DFT results

When the (001) surface of fcc Ir [Fm-3m] (13.4 Å film) is calculated with DFT (PBEsol), the mean nearest-neighbor separation is 2.670 Å, the film thickness measured between the outermost atomic centers is 11.34 Å and the closest atom–atom distance is 2.642 Å. We ran DFT (PBE) on a C-for-N substitution (C(N)) (site 1 of 3) in orthorhombic N5Sc3Y2 [Immm] (10% C substitution) (remark: doubtful) and found that its M_tot per cell is 0.474 Bohr magnetons and its highest spin moment of any atom is 0.124 Bohr magnetons.